[r²SCAN] hexagonal BiNa₃ (space group P6₃/mmc), (0001) surface plane, film 11.2 angstroms in thickness: average distance from each atom to its closest neighbor = 3.242 Å, film thickness (nucleus to nucleus) = 8.373 Å, closest atom–atom distance = 3.123 Å